Computed values

According to r2SCAN+D3(BJ), GaCl (C2/m) has a lattice constant a of 8.717 Å, a lattice constant b of 4.599 Å, a lattice constant c of 5.991 Å, a density of 3.236 g/cm³, a mean distance to the nearest neighbour of 2.401 Å and a β of the conventional cell of 116.0 °. According to r2SCAN, C15 NbCo2 (Fd-3m) has a lattice constant a of 6.674 Å, a density of 9.417 g/cm³, a mean distance to the nearest neighbour of 2.496 Å and a mean distance from Nb to its 16 nearest neighbours of 2.798 Å. In the lab, it shows a = 6.75 Å (MgCu2 type (C15)).